Crystal & Symmetry & Functional & Magnetic moment [Bohr magnetons per atom] & experiment \\
\hline
rhombohedral Fe₄NiZnO₈ & No. 160 & LDA+U & 1.6 & Zn0.5Ni0.5Fe2O4 (alloy, spinel, Fd-3m): saturation moment per atom 0.714 μB (low temperature) \\